Simulation summary

With HSE06, we obtain for BAl4SbAs4 (Imm2) (pressure: 6 GPa) a calculated energy band gap of 1.56 eV.
With rVV10, we obtain for TeO2F2 (P4/mmm) a calculated energy band gap of 0.00 eV.
Calculations on K3AuSeS (R3c) with r2SCAN+D3(BJ)-ATM yield a mean electronic dielectric constant ε∞ of 3.432, an isotropically averaged refractive index n(λ → ∞) of 1.853 and a double refraction (ne − no) of 0.342.
Calculations on KNaLiVSe4 (I-4) with r2SCAN+D3(BJ) yield a directionally averaged hole effective mass (harmonic mean) of 1.793 m₀ and a highest Γ-point phonon frequency of the simulation cell of 372.3 cm⁻¹.
With HSE06, we obtain for PbAlBHfSe6 (R3) a calculated energy band gap of 2.10 eV.
Calculations on cesium hexafluoroosmate(V) (CsOsF6) (R-3) (uniaxial [1-100] strain of -3%) with HSE06 yield a calculated energy band gap of 3.70 eV.
With r2SCAN, we obtain for Ag3InAl6 (P-3m1) a volume of 17.4 Å3/atom.
With LDA, we obtain for NaAgLiRhH6 (P3m1) a B0 of 21 GPa.
With PET-OMAD-S (machine-learned potential), we obtain for zinc-blende ZnS (+3% shear deformation between [110] and [001]) an E_strained − E_unstrained of 2.569 meV per atom and a τ_shear of 1.432 GPa.
Calculations on Hg4S2SeTe (I-42m) with LDA (remark: without LO-TO splitting) yield a top zone-centre optical mode of 264 cm⁻¹.
Calculations on calcium metaniobate (CaNb2O6) (C2/m) with MACE-MPA-0 (machine-learned potential) yield a Voigt–Reuss–Hill shear modulus of 45.80 GPa, a Young's modulus (Voigt–Reuss–Hill average) of 117.6 GPa, a νH of 0.283, a polycrystalline longitudinal sound velocity of 6.058 km s⁻¹, a transverse elastic wave velocity in the polycrystal of 3.331 km s⁻¹ and a ΘD (elastic) of 454.5 K.
Calculations on LiCuGa2Se2S2 (C2) with PBEsol+D3(BJ) (remark: doubtful: it includes the strain energy of another functional's geometry) yield a formation enthalpy of -0.74 eV atom⁻¹.
Calculations on WMoC (P-3m1) with HSE06 yield a DOS within ~0.2 eV of EF of 0.339 states/eV per atom.
With LDA, we obtain for GeSi3 (I-42d) (-3% uniaxial strain along [100]) a volume of 20.1 Å3/atom.
With r2SCAN, we obtain for YNiCuSi2 (I-4m2) a volume of 15.2 Å3/atom.
With HSE06, we obtain for MoPt (Pmma) (biaxially strained by -0.8% in the (010) plane) (remark: without LO-TO splitting) a top zone-centre optical mode of 237 cm⁻¹.